Computed values

Hf<sub>2</sub>Ge [I4/mcm, No. 140] was studied in r²SCAN, where its lowest plasmon equals 17.31 eV and its width of hyperbolic range equals 0.00 eV.
La<sub>5</sub>SnGe<sub>2</sub> [I4/mcm, No. 140] was studied in r²SCAN, where its field gradient Vzz (Sn) equals -1.16 ×10²¹ V/m², its field gradient's asymmetry (Sn) equals 0.00, its field gradient Vzz (Ge) equals -4.98 ×10²¹ V/m², its field gradient's asymmetry (Ge) equals 0.86, its quadrupole coupling size (Ge) equals 23.6 MHz and its highest NQR line (Ge) equals 3.69 MHz.
Within r²SCAN, NaCrPuO<sub>6</sub> [P2<sub>1</sub>/c, No. 14] is found to have a net moment of 0.33 μB/atom.
Within r²SCAN, Mg<sub>4</sub>RhIrGe<sub>2</sub> [P-6m2, No. 187] is found to have a field gradient Vzz (Ir) of -4.33 ×10²¹ V/m², a field gradient's asymmetry (Ir) of 0.00, a quadrupole coupling size (Ir) of 85.4 MHz and a highest NQR line (Ir) of 42.7 MHz.
BaPtAuSn<sub>2</sub> [P4/nmm, No. 129] was studied in r²SCAN, where its field gradient Vzz (Pt) equals -1.48 ×10²¹ V/m² and its field gradient's asymmetry (Pt) equals 0.00.
The Mössbauer hyperfine parameters of 197Au in BaPt<sub>2</sub>Au [R-3m, No. 166] was studied in r²SCAN, where its quadrupole splitting (Au) equals 4.09 mm/s, its field gradient Vzz (Au) equals 38.6 ×10²¹ V/m² and its field gradient's asymmetry (Au) equals 0.00.
Within r²SCAN, Y(CH<sub>3</sub>ON)<sub>2</sub>(HCO<sub>2</sub>)<sub>3</sub> [C2, No. 5] is found to have a rms displacement at 298 K (O, a) of 0.137 Å, a rms displacement at 298 K (O, b) of 0.155 Å and a rms displacement at 298 K (O, c) of 0.139 Å.
LaCo<sub>2</sub>Sb<sub>2</sub> [P4/nmm, No. 129] was studied in r²SCAN + SOC, where its orbital moments (spins along c, La) equals -0.005 μB and its orbital moments (spins along a, La) equals -0.010 μB.
Electrons in Ca3Al2Ge2 [Immm] was studied in r²SCAN + SOC (remark: The undoped crystal's own electrons and holes change the coefficient by 10 μV/K or more up to 10²¹ per cm³ at 300 K, up to 10²¹ at 600 K and up to 10²¹ at 900 K, and the second set's often at heavier doping and lower temperature too. Those values, of which some even have their sign reversed, hang on the overlap, and on giving electrons and holes the same relaxation time. r2SCAN can close a real gap. HSE06 gives these bands no gap), where its Seebeck coefficient at 600 K (doping 1e+21 per cm³) equals 1 μV/K.
Ba<sub>7</sub>As<sub>3</sub> [P6<sub>3</sub>mc, No. 186] was studied in r²SCAN+rVV10, where its net moment equals 0.00 μB/atom.
Rb<sub>2</sub>TiTeO<sub>6</sub> [R3, No. 146] was studied in r²SCAN, where its rms displacement at 298 K (Rb, c) equals 0.111 Å, its rms displacement at 298 K (Rb, perpendicular to c) equals 0.116 Å, its rms displacement at 298 K (Ti, c) equals 0.100 Å, its rms displacement at 298 K (Ti, perpendicular to c) equals 0.070 Å, its rms displacement at 298 K (Te, c) equals 0.085 Å and its rms displacement at 298 K (Te, perpendicular to c) equals 0.066 Å.
Within HSE06 + SOC, Se [C2221] is found to have a undoped Seebeck coefficient (a, 900 K) of -94 μV/K and a undoped Seebeck coefficient (b, 900 K) of 89 μV/K.